Hg₂SSe (R3̄m, #166) (keeping the Pb₂SSe lattice) was studied in DFT-PBE, where its density of states within about 0.2 eV of the Fermi energy equals 0.615 states/eV per atom, its mean magnitude of the group velocity on the Fermi surface equals 3.978 10⁵ m/s, its elastic tensor component C11 equals 26.70 GPa, its elastic tensor component C12 equals 13.74 GPa, its elastic tensor component C13 equals 3.76 GPa and its elastic tensor component C33 equals 36.69 GPa.